Task: estimate the HSE06 hybrid DFT result for In2GaAlAs4 (space group I-4).
Answer: calculated least direct gap 1.18 eV and calculated band gap with spin-orbit coupling 1.07 eV

Q: What does r²SCAN+rVV10 give for ordered Ge0.375Si0.625 (space group P-3m1)?
A: The bulk modulus is 89 GPa.

Task: estimate the r2SCAN meta-GGA result for the (10-11) surface of Hf2SnN MAX phase (space group P63/mmc).
Answer: work function 3.71 eV

Q: What does r2SCAN meta-GGA give for Ni3Al2Te (space group R-3m)?
A: The density is 7.14 g/cm³, the energy above competing phases is 104 meV/atom, the cohesive energy is 4.33 eV/atom and the states at Fermi level is 0.43 per eV per atom.

Experiment gives ZnSnP2 (chalcopyrite, I-42d) a density of 4.53 g/cm³ (from lattice constants).
Task: estimate the r²SCAN+rVV10 result for ZnSnP2 (zinc tin phosphide) (space group R-3m).
Answer: density 4.57 g/cm³, energy above competing phases 125 meV/atom, cohesive energy 3.20 eV/atom and states at Fermi level 0.17 per eV per atom

Task: estimate the r2SCAN meta-GGA result for the (40-1) face of Zr5Ge2 (space group C2/c).
Answer: surface energy 1.85 J/m2

Task: estimate the r2SCAN meta-GGA result for Ca4GdO4N (space group I4/m).
Answer: density 4.61 g/cm³, energy above competing phases 47 meV/atom and cohesive energy 5.73 eV/atom

Q: What does HSE06+D3 give for Mg3Mo2Se7 (space group P312)?
A: The volume is 22.4 Å³/atom.